When an unsupported (-111) nanosheet comprising 6 cationic layers of m-ZrO2 (P21/c) (2 Zr of the second cation layer replaced by Ga, with 1 O vacancy, per 44 Å² cell, no adsorbates) is calculated with LDA on r2SCAN+rVV10 geometries (remark: not checked against measurements), the ΔE_sol per Ga, β-Ga2O3 → m-ZrO2 is 1.021 eV per Ga and the change in vacuum-level offset upon doping (face nearer the dopants minus far face) is 0.11 eV.
When a free-standing (101) slab of tetragonal (P42/nmc) Hf0.5Zr0.5O2 with 6 cation layers (indexed on a 3.6 × 3.6 × 5.2 Å cell, Hf/Zr in alternating planes, bare, 2 Ga_Hf + 1 V_O per 45 Å² cell, dopants in the middle layers) is calculated with PBEsol on r2SCAN+rVV10 geometries (remark: not checked against measurements; the doped film is only metastable), the ΔE_sol per Ga, β-Ga2O3 → m-HfO2 is 0.745 eV per Ga and the absolute difference in vacuum-level step between the doped and undoped films is 0.06 eV.